Within DFT-r2SCAN, C (Fd-3m) is found to have a Raman shift of the strongest line of 1324 cm-1, an area fraction of the most intense Raman line in per cent of 100, an absolute Raman efficiency of the dominant peak of 910 ×10⁻⁹ per cm per sr, a Raman efficiency summed over all modes of 910 ×10⁻⁹ per cm per sr and an average electronic dielectric constant of 5.78. Measurements on C (Fd-3m) find an electronic permittivity of 5.7 (diamond, from n squared).

Within DFT-r2SCAN, cesium azidotetrazolate (P212121) is found to have a Raman shift of the strongest line of 69 cm-1, an area fraction of the most intense Raman line in per cent of 13, an absolute Raman efficiency of the dominant peak of 130 ×10⁻⁹ per cm per sr, a Raman efficiency summed over all modes of 1000 ×10⁻⁹ per cm per sr and an average electronic dielectric constant of 2.56.

Na6ZnS4 (P63mc) was studied in DFT-r2SCAN, where its Raman shift of the strongest line equals 176 cm-1, its area fraction of the most intense Raman line in per cent equals 18, its absolute Raman efficiency of the dominant peak equals 43 ×10⁻⁹ per cm per sr, its Raman efficiency summed over all modes equals 240 ×10⁻⁹ per cm per sr and its average electronic dielectric constant equals 3.61.

NaInSi2O6 (C2/c) was studied in DFT-r2SCAN, where its Raman shift of the strongest line equals 314 cm-1, its area fraction of the most intense Raman line in per cent equals 22, its absolute Raman efficiency of the dominant peak equals 26 ×10⁻⁹ per cm per sr, its Raman efficiency summed over all modes equals 120 ×10⁻⁹ per cm per sr and its average electronic dielectric constant equals 2.87.